Relaxed structures from a DFT study of the reaction Ir(CH2CHCH2)* → Ir* + CH2CHCH2* on Si-terminated IrSi(011) (axes b < a < c) precovered with 15.3 Si per nm²

They can include metastable forms and reference structures, such as a clean host or a free molecule. Learned potentials proposed many of the starting structures, and made any amorphous part.

A slab (Ir48Si72), relaxed in rev-vdW-DF2 with the first 48 atoms held:
120
Lattice="13.176 0 0 -5.5698 11.9409 0 0 0 27.5" pbc="T T F"
Si 6.923 2.416 6
Si -0.296 2.818 6
Si 2.237 5.401 6
Si 8.194 5.803 6
Si -2.449 8.386 6
Si 3.507 8.788 6
Si 6.04 11.371 6
Si -1.179 11.774 6
Ir 0.398 0.6 6.788
Ir 4.62 2.107 6.788
Ir 8.888 3.585 6.788
Ir -0.066 5.092 6.788
Ir 4.201 6.571 6.788
Ir 8.423 8.078 6.788
Ir -0.485 9.556 6.788
Ir 3.737 11.063 6.788
Ir 6.696 0.194 7.05
Ir 10.963 1.672 7.05
Ir 2.009 3.179 7.05
Ir 6.277 4.657 7.05
Ir -2.677 6.164 7.05
Ir 1.59 7.643 7.05
Ir 5.812 9.15 7.05
Ir -3.096 10.628 7.05
Si 2.703 0.961 7.837
Si 8.66 1.364 7.837
Si 11.193 3.947 7.837
Si 3.973 4.349 7.837
Si 6.506 6.932 7.837
Si -0.713 7.334 7.837
Si 1.82 9.917 7.837
Si 7.777 10.319 7.837
Si 12.434 0.724 8.916
Si 5.215 1.126 8.916
Si 7.747 3.709 8.916
Si 0.528 4.111 8.916
Si 3.061 6.694 8.916
Si 9.018 7.096 8.916
Si -1.625 9.68 8.916
Si 4.331 10.082 8.916
Ir 10.131 0.415 9.704
Ir 1.222 1.894 9.704
Ir 5.444 3.401 9.704
Ir 9.712 4.879 9.704
Ir 0.758 6.386 9.704
Ir 5.025 7.864 9.704
Ir -3.929 9.371 9.704
Ir 0.339 10.849 9.704
Ir 6.64 10.449 9.932
Ir 3.308 0.007 10.001
Ir 7.528 1.505 9.993
Ir -1.363 2.992 9.967
Ir 2.851 4.502 9.967
Ir 7.133 5.972 10.034
Ir -1.848 7.491 10.031
Ir 2.425 8.946 9.967
Si 3.485 2.308 10.706
Si 9.506 2.67 10.696
Si -1.211 5.29 10.677
Si 4.864 5.618 10.699
Si 7.32 8.258 10.722
Si 0.168 8.616 10.695
Si -4.574 11.598 10.748
Si 2.619 11.218 10.761
Si 0.136 1.959 11.833
Si 8.585 4.993 11.85
Si 1.349 5.375 11.78
Si 3.872 7.967 11.788
Si -0.841 10.918 11.823
Si 5.145 11.335 11.797
Si 6.039 2.442 11.868
Si -3.37 8.342 11.873
Ir 10.939 1.658 12.514
Ir 5.826 9.155 12.55
Ir -3.151 10.638 12.593
Ir 6.702 0.163 12.652
Ir 4.081 1.167 12.706
Ir 2.073 3.206 12.681
Ir -0.579 4.126 12.651
Ir 3.618 5.731 12.75
Ir 1.589 7.661 12.679
Ir -1.092 8.628 12.747
Ir 8.331 2.715 12.818
Ir -2.655 6.162 12.804
Ir 6.247 4.686 12.875
Ir 7.843 7.2 12.882
Ir 3.22 10.175 12.908
Ir 7.411 11.716 12.884
Si 9.086 0.518 13.585
Si 4.312 3.448 13.626
Si 10.392 3.815 13.611
Si -0.295 6.366 13.572
Si 5.533 6.963 13.642
Si 8.154 9.503 13.647
Si 0.814 9.905 13.558
Si 1.809 0.97 13.701
Si 11.848 1.3 14.729
Si 2.295 6.445 14.674
Si 4.784 9.298 14.749
Si 7.756 3.989 14.821
Si 9.122 5.959 14.772
Si -0.128 3.368 14.981
Si 2.097 4.064 15.013
Si 2.453 8.76 15.044
Si -3.011 10.547 15.047
Si 6.424 0.293 15.101
Si 4.335 1.342 15.198
Si -1.282 8.995 15.197
Si 6.528 10.852 15.167
Si 5.684 4.952 15.361
Si -1.777 6.611 15.39
Si 8.317 1.694 15.527
Si 7.641 7.581 15.468
Si 2.221 0.726 16.043
Si 10.98 4.012 15.958
Si 5.41 7.218 16.135
Si 0.71 10.002 16.081
Si 4.082 3.465 16.208
Si 8.291 9.672 16.215
Si 10.389 1.848 16.776
